Computed values

aluminium nitride, substitutional platinum on the aluminum site, q = +1, spin state 2S = 2 by PBEsol (remark: its small supercell probably lowers the symmetry) => Pt-N bond length (3 nearest N atoms) 2.04 Å, Pt–N bond-stretching force constant (3 nearest N neighbours) 7.4 eV/Å², d(Pt–N) for the 4th nearest N atom 2.04 Å, k_stretch(Pt–N) for the 4th nearest N 9.9 eV/Å²